formula & symmetry & system & method & remark & result \\
\hline
amorphous HfO2 with 6.7×10¹⁴ OH/cm² & - & reaction O-H* + HfCp(NMe2)3 → O-Hf(C5H5)(NMe2)2* + HNMe2 (HfCp(NMe2)3 = (cyclopentadienyl)tris(dimethylamido)hafnium) at a full inhibitor layer of trimethoxy(propyl)silane (bound by Si(nPr)(OMe)3 + H* → SiC5H13O2* + CH4O; 2.5 per nm²), supercell area 1.19 nm², p_gas = 10 Pa & transition-state theory on r2SCAN+rVV10 & not checked against measurements; from a constrained structure, not a true saddle; one patch of a glass that a learned potential made; the final products' energy is unknown; with estimated vibrations & base-10 logarithm of the per-site net rate in s⁻¹ at 150 °C, assuming no competing reactions -47.6; base-10 logarithm of the per-site net rate in s⁻¹ at 250 °C, assuming no competing reactions -39.9; base-10 logarithm of the per-site net rate in s⁻¹ at 350 °C, assuming no competing reactions -34.6 \\
SiClF3 surface species on a NiSi2(111) slab with silicon termination & - & - & detailed balance with unit sticking on rev-vdW-DF2 & this method missed its lab check on binding energies & log10 of the rate constant for desorption in s⁻¹ at 200 °C 13.5; log10 of the rate constant for desorption in s⁻¹ at 300 °C 13.7; log10 of the rate constant for desorption in s⁻¹ at 400 °C 13.9 \\
monoclinic zirconium dioxide & P21/c, no. 14 & substitutional Cu impurity at the Zr site (CuZr) & r2SCAN with HSE06 band edges & the carriers may be the host's own; a charge may not be stable; this method missed its lab check & most positive stable charge state 3 e \\
cobalt aluminide & Pm-3m, no. 221 & unsupported Ø 1.31 nm nanowire with [110] axial orientation, made, 48 atoms/cell, cell formula Al24Co24 & RPBE on rescaled PBEsol geometries & not checked against measurements & energy per atom relative to the bulk crystal at 0 K 0.526 eV per atom; excess energy normalized by the nominal surface area at 0 K 2.37 J m-2 \\